First-principles data

According to r²SCAN, the (Ge_Y + H_i) complex in cubic yttrium sesquioxide (charge +2, C1 symmetry, further mode above the host's phonon bands: the 2nd highest of 3, largest on an O with 1 Ge, 3 Y and 4 O as neighbours) has an ω_harm of 653 cm^-1.

According to DD-PBE0 on HSE06 geometries, the Pt_Ga defect in zinc-blende gallium monophosphide (charge +1, spin 1, about Cs symmetry, nucleus: P with 4 Ga at 2.36 to 2.37 Å, 5.93 Å from the atom with the most spin, mean of 3 alike) (remark: the ground state is unsure) has an integrated spin magnetization in the atom's Voronoi volume of 0.026 electrons.

According to rev-vdW-DF2, N2 on the dmpd-covered Ru(0001) surface (1.3 dmpd nm⁻²) (1.59 nm² cell, dmpd: 2,4-dimethylpentadienyl) (remark: this method missed its lab check on clean surfaces) has an energy of adsorption (negative = exothermic) of -0.74 eV.

At the rev-vdW-DF2 level, the sublimation 1/2 Cd2(C7H14NS2)4(s) → CdC14H28N2S4(g) (C7H14NS2 has SMILES CC(C)N(C(=S)[S-])C(C)C) (molecular crystal, SG P21/c, 2 f.u./primitive cell) (remark: this method missed its lab check on differences between like compounds) shows a zero-point contribution to ΔH_sub of -2.7 kJ mol⁻¹.

At the HSE level, the (Nb_Zr + V_O) complex in monoclinic zirconium(IV) oxide (charge -1, spin 1, on the O site with 4 Zr at a mean 2.21 Å, about C1 symmetry, nucleus: O with 3 Zr at 2.14 to 2.23 Å and 1 Nb at 2.25 Å, 2.25 Å from the atom with the most spin) shows an isotropic hyperfine parameter a for ¹⁷O of 1.51 MHz, a uniaxial hyperfine constant b of the oxygen-17 nucleus (A∥ = a + 2b) of 1.36 MHz, a ¹⁷O CQ of -1.16 MHz, an electric field gradient asymmetry parameter of 0.59, an integrated spin magnetization in the atom's Voronoi volume of 0.061 electrons and a spin-up minus spin-down p occupation in the atom's PAW sphere of 0.007 electrons.

At the r2SCAN+rVV10 on rescaled rev-vdW-DF2 geometries level, B in-diffusion at Al/Rh-terminated RhAl(110) (B coverage 1.3 × 10¹⁴ cm⁻², on-surface → subsurface (to 2.15 Å depth), lowest-energy site for each) (remark: not checked against measurements; run without spin, though it may be magnetic) shows an overall activation barrier Ea (not ZPE-corrected) of 1.07 eV.

According to r²SCAN, an O atom (bonded to 3 Ga; 3.67 Å from the defect) at an O vacancy holding one H (charge +1; as H on metal; the missing O was bonded to 1 In, 1 Ga and 2 Zn; nearest metals Zn at 1.9 Å, Zn at 1.9 Å, In at 2.2 Å, Ga at 2.5 Å and Ga at 3.6 Å) in amorphous multicomponent oxide with In, Ga and Zn cations in a mole ratio of 1:4:1 (remark: such values missed their lab check; a learned potential made the glass) has a nuclear quadrupole coupling constant C_Q of ¹⁷O of 5.81 MHz and a quadrupolar asymmetry parameter ηQ of 0.67.

At the DD-r2SCAN level, the (H_i + O_i) complex in beta-gallium sesquioxide (total magnetization (μB): 0 for q = +1, 1 for q = 0) (remark: a lower electronic state was found; one charge is never the lowest (negative U); one vibration describes it poorly; the host also self-traps holes; from an extrapolated curve; such barriers missed their lab check, and real ones can be far lower) shows a Marcus-theory energy barrier to hole capture, initial charge 0 of 0.05 eV.

According to PBEsol on r2SCAN geometries, Ge diffusion by exchange with a vacancy in AlMo3 (#223) (Ge substituting for Mo together with an Mo vacancy as the initial state, whose lowest-energy solute-vacancy complex places Ge on an Al site) (remark: not checked against measurements; the host rearranges differently round the pair and the lone vacancy) has an impurity–vacancy binding energy (positive if attractive) of 1.46 eV.

According to r2SCAN+rVV10 on rescaled r2SCAN geometries, Cl hopping between interstitial positions in zirconium disilicide (#63) (at the energy minimum Cl displaces one Si atom and sits on its lattice site) (remark: not checked against measurements; reaching this path from the most stable site may cost more) has an activation energy for migration in the (010) plane neglecting zero-point energy of 1.26 eV and a ZPE-corrected (010) in-plane migration barrier (ZPE from r2SCAN) of 1.25 eV.

According to ωB97M-V//r2SCAN+rVV10, C2H4 on mono-F-terminated Si(100)-(2×1), both dimer atoms carrying one F each (not dissociated, surface concentration 0.85E14 cm-2) (remark: not checked against measurements; at best metastable, as a reacted form is lower in r2SCAN+rVV10) has an adsorption energy, defined as E(adsorbate/surface) − E(surface) − E(free adsorbate) of -0.22 eV.

At the HSE level, the (C_N + V_B) complex in h-boron nitride (at the measured lattice, charge -1, spin 1/2, about C1 symmetry, nucleus: B with 2 N at 1.40 to 1.45 Å and 1 C at 1.56 Å, 1.56 Å from the atom with the most spin) (remark: a lower, rearranged state exists; in a test radical the isotropic part was over 25% off the all-electron value) shows a ¹¹B Fermi contact term A_iso of -17.5 MHz and a dipolar hyperfine coupling T of ¹¹B (A∥ = a_iso + 2T) of 3.37 MHz.

According to r²SCAN, C grain boundary diffusion along the Σ9 (221)[1-10] symmetric tilt boundary in fcc Ag (remark: this method missed its lab check) has an Em(C_i) along [1-10] of 0.24 eV and an Em(C_i) along [11-4] of 0.79 eV.

At the r2SCAN on HSE06 geometries level, the Cd_Si defect in zinc-blende SiGe (an ordered alloy, charge -1, spin 1/2, about Cs symmetry, nucleus: Si with 4 Ge at 2.40 Å, 5.95 Å from the atom with the most spin, mean of 2 alike) (remark: sensitive to the k-mesh; the isotropic part lacks core polarization) shows an isotropic ²⁹Si hyperfine parameter A_iso of -9.71 MHz and a ²⁹Si anisotropic HFCC A_aniso (A∥ = A_iso + 2A_aniso) of -2.19 MHz.

At the r2SCAN on r2SCAN+rVV10 geometries level, a C atom (in C4H12NO3Si; bonded to 3 H and N; one of 2 alike) of the adsorbed product of the step O-SiMe2(NMe2)* + O3 → O-SiMe(NMe2)(OOOMe)* (earlier: SiMe2(NMe2)2 binds at O-H and loses NMe2 as HNMe2) on (101)-oriented α-cristobalite SiO2 with a single-silanol surface concentration of 4.9 × 10¹⁴ cm⁻² (0.61 nm⁻² coverage) (remark: the product may have lower forms) shows a ground-state Bader charge of C of 0.31 e, a q_Bader(C) with the core hole (hole charge included) of -0.78 e, a screening electrons gained by the adsorbate with the core hole (Bader count, which overstates charge transfer) of 0.07 and a highest minus lowest initial-state C 1s core-level shift (CLS) among like atoms of 0.28 eV.

At the rev-vdW-DF2 level, the reaction Co(Me-amd)2* → Co(CH3NC(CH3)NCH2)(Me-amd)* + H* on Co/Si-terminated CoSi(100) precovered with 5.1 CH3 per nm² (1.56 nm² cell, Me-amd: N,N'-dimethylacetamidinate) (remark: this method missed its lab check on clean surfaces' barriers; the clean surface was searched harder than the layer; it binds differently on the clean surface) shows a transition-state destabilisation relative to the clean surface, both energies referenced to the gas (positive = less stable) of 2.24 eV.

At the HSE level, the As_i defect in 4H-carborundum (remark: a lower state may be missing; the guest may have taken a host atom's site; this method missed its lab check on levels) shows a zero-phonon line for electron capture in charge state +2 of 2.05 eV, a Franck–Condon relaxation energy on electron trapping by the +2 charge state of 0.45 eV, an average vibrational quantum for electron capture by a centre of charge +2 of 118 meV, a Huang–Rhys factor (lower bound) for electron capture in the +2 charge state of 3.8, a classical CC-diagram barrier to nonradiative electron trapping by a defect of charge +2 of 1.45 eV and a free-to-bound emission peak (radiative electron capture, initial q = +2) of 1.61 eV.

At the r²SCAN level, cobalt monoaluminide (#221) (stretched along [111] with all other stress components relaxed to a constant 4 GPa hydrostatic pressure, stress and strain in excess of their hydrostatic values) (remark: run without spin, though a magnetic state lies lower at the highest stress) shows a separation of the cobalt–aluminum neighbours most extended by the load at 0% applied tensile strain of 2.426 Å, a separation of the cobalt–aluminum neighbours most extended by the load at 1% applied tensile strain of 2.451 Å, a separation of the cobalt–aluminum neighbours most extended by the load at 2.5% applied tensile strain of 2.487 Å, a separation of the cobalt–aluminum neighbours most extended by the load at 5% applied tensile strain of 2.548 Å, a separation of the cobalt–aluminum neighbours most extended by the load at 7.5% applied tensile strain of 2.608 Å and a separation of the cobalt–aluminum neighbours most extended by the load at 10% applied tensile strain of 2.669 Å.

At the harmonic transition-state theory on optB88-vdW//rev-vdW-DF2 level, the splitting of surface-bound AlF into adsorbed aluminum and fluorine atoms on Rh(100) (remark: the same calculation in rev-vdW-DF2 missed its lab check on barriers) shows a log10 of the forward rate coefficient in s⁻¹ at 200 °C of -9.2, a log10 of the forward rate coefficient in s⁻¹ at 300 °C of -5.4, a log10 of the forward rate coefficient in s⁻¹ at 400 °C of -2.8, a log10 kb (s⁻¹ per site, unit coverages) at 300 °C of 9.5 and a log10 of the fraction of gas-phase collisions with the surface that lead to reaction at 300 °C of 0.0.

At the r²SCAN level, an O atom (bonded to 3 In and 1 Zn; to 2 In and 1 Zn without the defect; 3.73 Å from the defect) at an O vacancy holding one H (charge +1; as H on metal; the missing O was bonded to 1 In and 3 Zn; nearest metals Zn at 2.0 Å, In at 2.2 Å, Zn at 2.3 Å, In at 3.0 Å and Zn at 3.1 Å) in In-Zn-O in the amorphous phase (In:Zn at. ratio 1:1) (remark: not checked against measurements; a learned potential made the glass; includes a lasting rearrangement of the glass; without the cell's charged background, about 0.2 eV higher per unit of positive charge; with the core hole its sign may differ) shows an initial-state chemical shift of the O 1s binding energy from its mean in the defect-free film of 0.25 eV and an initial-state oxygen 1s core-electron binding energy minus that of the same atom without the defect of 0.17 eV.

According to r2SCAN on r2SCAN+rVV10 geometries, an O atom (in OH; bonded to H, and to 3 Ti of the surface) of the adsorbed product of the step H2O → OH* + H* (H2O dissociates at a bond to H) on Ti(0001) (clean surface) (0.84 nm⁻² coverage) (remark: the product may have lower forms) has a ground-state Bader charge of O of -1.42 e, a q_Bader(O) with the core hole (hole charge included) of -0.99 e and a screening electrons gained by the adsorbate with the core hole (Bader count, which overstates charge transfer) of 0.41.

At the G0W0@ωB97X-D3(BJ)//ωB97X-D3(BJ) level, gaseous [MgF2]2 (name: magnesium difluoride dimer) (remark: not checked against measurements) shows an ionisation energy of occupied level 8, counted from the highest, degenerate levels grouped of 37.3 eV.

At the r2SCAN+rVV10 level, a C atom (in C2H7O3Sn; bonded to 3 H and O; one of 2 alike) of the adsorbed product of the step O-Sn(OMe)3* + H2O → O-Sn(OH)(OMe)2* + MeOH (earlier: Sn(OMe)4 monomer binds at O-H and loses OMe as MeOH) on amorphous InGaZnO4 bearing 6.9 OH groups per square nanometer (0.86 nm⁻² coverage) (remark: one small patch, and a learned potential made the glass; the surface is metastable, as it has a lower form; the product may have lower forms) shows a shortest C–H bond length of 1.09 Å, a d_max(C–H) of 1.10 Å, a C–O bond length of 1.43 Å and a vertical position with respect to the top non-H surface atom prior to adsorption of 0.1 Å.

According to transition-state theory on r2SCAN+rVV10, the reaction SiH2Cl* → SiH2* + Cl* (further dissociation; following SiH2Cl2 → SiH2Cl* + Cl*; the grafted Si is bonded to three Ta of the surface) on unpassivated Ta(110) surface (1.23 nm² slab cell) (remark: not checked against measurements; its electronic state is in doubt) has a base-10 logarithm of the barrier-crossing rate constant in s⁻¹ at 100 °C of 7.4, a base-10 logarithm of the barrier-crossing rate constant in s⁻¹ at 200 °C of 8.6, a base-10 logarithm of the barrier-crossing rate constant in s⁻¹ at 300 °C of 9.3 and a base-10 logarithm of the barrier-crossing rate constant in s⁻¹ at 400 °C of 9.9.

At the r²SCAN level, a (V_N + 2H) defect near the interface of Si3N4 on the polar surfaces of GaN (a-Si3N4/GaN(000-1) N-face, interface 2, 1.4 Å into the a-Si3N4) (remark: one site in one model; this method missed its lab check) shows a r(Si-H) at charge +1 of 1.471 Å, a harmonic Si-H stretching-mode wavenumber (q = +1) of 2283 cm^-1, a fundamental Si-H stretch frequency (anharmonic), charge state +1 of 2224 cm^-1, a harmonic ν(Si-D) at q = +1 of 1642 cm^-1 and an anharmonic Si-D stretch wavenumber at charge state +1 of 1612 cm^-1.

According to r2SCAN+rVV10, the band of the umbrella of CH3 bonded to Si (one mode per cell) at the reacting site before the step F* + SiMe3* → SiMe3F (earlier: SiMe3F dissociates at its bond to F) on bare Mo(110) (1.1 nm² cell) (remark: not checked against measurements) has an integrated IR absorption intensity per cell, polarised along the surface normal of 2.1 km/mol.

According to r²SCAN, the (Ge_Al + Zr_Al) complex in wurtzite aluminium nitride (#186) (charge 0, atom: N with 3 Al at 1.80 to 2.00 Å and 1 Zr at 2.01 Å, 2.0 Å from the defect) has a ground-state Bader charge of N of -2.16 e and a N Bader charge variation ΔQ with respect to the perfect lattice of 0.25 e.

According to r2SCAN with semicore states, an In atom (bonded to 5 O at 2.07 to 2.23 Å) in amorphous form of In2O3 (defect-free quenched configuration #6) (remark: such values missed their lab check, which had only other elements; a learned potential made the glass; the sign means little, as η is near 1) has a nuclear quadrupole interaction constant C_Q(¹¹⁵In) of 256 MHz.

According to TASK on r2SCAN geometries, substitutionally Sb-doped MgZnO2 (Pmc21, 12.5% of Zn sites, 2.6×10²¹ cm⁻³) (long-range-ordered alloy, q = 0 dopant with periodic images, r2SCAN lattice of the undoped host, site point group m, no SOC) (remark: not checked against measurements) has a calculated band gap Eg of the undoped host of 3.776 eV.

At the r2SCAN-D4/SMD//B3LYP-D4 level, Si–Si bond rupture in aqueous medium with HF2⁻ as the etching species (silicon represented by the cluster Si(SiH3)F2–SiH3) (2 additional explicit water molecules, 1 M etchant, associative mechanism) (remark: this method missed its lab check; in ωB97M-V/SMD it lies below a neighboring minimum, so is no barrier from that side) shows a ΔG‡(TS1) vs. separated reactants (Si–F formation, 25 °C) of 19.6 kJ mol⁻¹ and a Gibbs free energy at 25 °C of the 3rd activated complex (Si-O bond making plus 3 hydrogen transfers) minus that of the isolated reactants of 43.0 kJ mol⁻¹.

According to r2SCAN molecular dynamics, one impact of a neutral 25 eV Ar atom on bare (100) face of Cu (normal incidence, aimed 0.1 Å from the topmost Cu atom, impact parameters 0.10 Å to top-layer Cu and 1.69 Å to Cu lying 1.8 Å below the top, slab temperature 0 K, depth measured from the topmost host atom (negative above it)) (remark: one trajectory, not a mean) has a rise in potential energy 1.2 fs into the simulation of -0.03 eV, a rise in potential energy 7.1 fs into the simulation of -0.03 eV, a rise in potential energy 13 fs into the simulation of 0.10 eV, a rise in potential energy 19 fs into the simulation of 1.19 eV, a rise in potential energy 25.5 fs into the simulation of 12.54 eV and a rise in potential energy 27 fs into the simulation of 16.02 eV.

At the PBEsol on HSE06 geometries level, the (As_C + N_C) complex in diamond (carbon) (charge +1, spin 1/2, about Cs symmetry, nucleus: C with 4 C at 1.53 to 1.55 Å, 2.33 Å from the atom with the most spin, mean of 2 alike) shows a ¹³C isotropic hyperfine parameter a_iso of 37.2 MHz, an axial component b of the carbon-13 hyperfine tensor (A∥ = a + 2b) of 3.50 MHz and an integrated spin magnetization in the atom's Voronoi volume of 0.034 electrons.